Formula; Space group; System; Theory; Remark; Result
RhPd3; Pm-3m, #221; neutral C interstitial, 32-atom cell; LDA; -; electronic DOS in a window of about ±0.4 eV centered on the Fermi energy 1.575 states/eV per atom
Mg2Zn6SeSTe6; Cm, #8; -; PBEsol; -; atomic volume 27.1 Å³/atom
LaCuCoP2; I-4m2; (100) surface, 5.9 Å film; HSE06; -; calculated band gap 0.00 eV
CuCo2As2O8 (001) surface; P-1, #2; 12.4 Å film; HISS; -; largest local magnetic moment (spin contribution) 2.701 μ_B
BaAgSbSe3; P2_1/m, #11; Bi dopant on a Sb site, 1 in 4; LDA; doubtful: it includes the strain energy of another functional's geometry; substitutional energy -0.37 eV
TaMnPt2 (100) surface; I4/mmm, #139; 3.9 Å film; HSE03; doubtful: it includes the strain energy of another functional's geometry; E_surf 1.94 J m⁻²
NpIn3; Pm-3m; Y substituting for Np, 1 in 8; SOGGA11; doubtful: the moment doesn't fit the electron count, so bands are partly filled on this k-mesh; "total spin moment per cell 4.79 μ_B; largest local magnetic moment (spin contribution) 3.978 μ_B"
Ta3WC4; C2/m, #12; -; HSE06; -; atomic volume 10.8 Å³/atom
SnHfNb2S8; P2/m, #10; neutral S monovacancy (next to 1 Nb and 2 Sn), 24-atom cell; MS-B86bl; -; electronic DOS in a window of about ±0.4 eV centered on the Fermi energy 0.372 states/eV per atom
AuGa2; I4/mmm, #139; Cd dopant on a Ga site, under -1% of biaxial strain in the (001) plane, 1 in 16; r2SCAN+D3(BJ); doubtful: it includes the strain energy of another functional's geometry; substitutional energy 0.31 eV
FrNbOBr4; C2; neutral Br vacancy (site 1 of 2), 35-atom cell, from the pure elements; r2SCAN; -; defect formation enthalpy ΔH_f 2.29 eV
InAl5P2Sb4; Cm, #8; -; HSE06; -; "calculated widest DOS gap near the Fermi level E_F 0.991 eV; calculated energy of the lowest unoccupied state relative to the highest occupied state 0.991 eV"
Hf2Zr2TiSe10; P3m1; neutral Zr-on-Hf antisite (site 1 of 2), 45-atom cell; r2SCAN+D3(BJ); -; "average nearest-neighbor outward relaxation at the defect site 0.019 Å; maximum change in position of a host atom 0.020 Å"
Co5Te6; -; (10-11) thin film, about 11 Å thick, with S for the outermost Te; r2SCAN; -; work function 4.94 eV
SrCu2SnSb2; P-3m1, #164; neutral Cu monovacancy, 24-atom cell, from the pure elements; PET-OMAD-S (machine-learned potential); -; defect formation enthalpy ΔH_f -0.02 eV
As2SSe2; C2/m; Sb substituting for As (6-fold site), 1 in 12; rVV10; -; substitutional energy -0.19 eV